{"compound": "diffusion of the pair of substitutional S and a vacancy on Ni sites along the Σ3 (111)[1-10] symmetric tilt grain boundary in CsCl-type NiAl", "method": "DFT-r2SCAN", "remark": "not checked against measurements", "segregation energy referenced to the identical defect in bulk NiAl (negative values favor segregation) [eV]": -1.78}